First-principles data

r2SCAN+rVV10 and HSE06 predicts that C2H8Cl2MnN4O2 in Iba2 (remark: signs depend on the cell's orientation) has a piezoelectric stress coefficient (e15) of 0.03 C/m², a piezoelectric stress coefficient (e24) of -0.09 C/m², a piezoelectric stress coefficient (e31) of 0.20 C/m², a piezoelectric stress coefficient (e32) of -0.25 C/m² and a piezoelectric stress coefficient (e33) of 0.01 C/m². r2SCAN+rVV10 and r2SCAN predicts that ordered MgTe0.5Se0.5 in P3m1 (remark: signs depend on the cell's orientation) has a piezoelectric stress coefficient (e15) of 0.13 C/m², a piezoelectric stress coefficient (e22) of -0.07 C/m², a piezoelectric stress coefficient (e31) of 0.15 C/m² and a piezoelectric stress coefficient (e33) of -0.42 C/m². r2SCAN gives HfZrON2 in I4mm (remark: signs depend on the cell's orientation) a piezoelectric stress coefficient (e15) of 0.01 C/m², a piezoelectric stress coefficient (e31) of 0.03 C/m² and a piezoelectric stress coefficient (e33) of 0.06 C/m². r2SCAN+rVV10 and r2SCAN gives AuBrF6 in P21 (remark: signs depend on the cell's orientation) a piezoelectric stress coefficient (e34) of 0.03 C/m² and a piezoelectric stress coefficient (e36) of 0.02 C/m². r2SCAN predicts that ordered ZnSe0.2S0.8 in P3m1 (remark: signs depend on the cell's orientation) has a piezoelectric stress coefficient (e15) of 0.09 C/m², a piezoelectric stress coefficient (e22) of -0.02 C/m², a piezoelectric stress coefficient (e31) of 0.12 C/m² and a piezoelectric stress coefficient (e33) of -0.15 C/m². r2SCAN+rVV10 and r2SCAN predicts that MgIn2Te4 in P-42m (remark: signs depend on the cell's orientation) has a piezoelectric stress coefficient (e14) of 0.15 C/m² and a piezoelectric stress coefficient (e36) of 0.20 C/m². r2SCAN gives Sr2Ga2SiO7 in P21 (remark: signs depend on the cell's orientation) a piezoelectric stress coefficient (e34) of 0.05 C/m² and a piezoelectric stress coefficient (e36) of 0.19 C/m². r2SCAN gives YCuSc4S8 in R3m (remark: signs depend on the cell's orientation) a piezoelectric stress coefficient (e15) of -0.10 C/m², a piezoelectric stress coefficient (e22) of 0.04 C/m², a piezoelectric stress coefficient (e31) of 0.00 C/m² and a piezoelectric stress coefficient (e33) of 0.00 C/m². r2SCAN predicts that Ta12MoO33 in C2 (remark: signs depend on the cell's orientation) has a piezoelectric stress coefficient (e14) of -0.03 C/m², a piezoelectric stress coefficient (e16) of -0.01 C/m², a piezoelectric stress coefficient (e21) of -0.04 C/m², a piezoelectric stress coefficient (e22) of 0.00 C/m², a piezoelectric stress coefficient (e23) of 0.06 C/m² and a piezoelectric stress coefficient (e25) of 0.01 C/m². r2SCAN+rVV10 and r2SCAN gives SeS2 in C2 (remark: signs depend on the cell's orientation) a piezoelectric stress coefficient (e34) of -0.08 C/m² and a piezoelectric stress coefficient (e36) of 0.00 C/m². r2SCAN gives Ga3AlN4 in Cm (remark: signs depend on the cell's orientation) a piezoelectric stress coefficient (e31) of 0.50 C/m², a piezoelectric stress coefficient (e32) of -0.24 C/m², a piezoelectric stress coefficient (e33) of -0.28 C/m² and a piezoelectric stress coefficient (e35) of 0.10 C/m². r2SCAN+U and HSE06 gives Gd3FeO6 in Cmc21 (remark: signs depend on the cell's orientation) a piezoelectric stress coefficient (e15) of 0.24 C/m², a piezoelectric stress coefficient (e24) of 0.15 C/m², a piezoelectric stress coefficient (e31) of -0.06 C/m², a piezoelectric stress coefficient (e32) of -0.18 C/m² and a piezoelectric stress coefficient (e33) of 0.23 C/m².